First-principles data

theta-Al2O3 (C2/m), F dopant on an O site, charge 0, spin 1/2, on the O site with 3 Al at a mean 1.79 Å, about Cs symmetry, nucleus: Al with 3 O at 1.75 to 1.81 Å and 1 F at 1.97 Å, with the most spin, mean of 2 alike by r²SCAN on HSE06 geometries (remark: this charge is never the stable one; the isotropic part lacks core polarization) => isotropic ²⁷Al HFCC 518 MHz, axial part b of the aluminum-27 hyperfine interaction (A∥ = A_iso + 2b) 27.0 MHz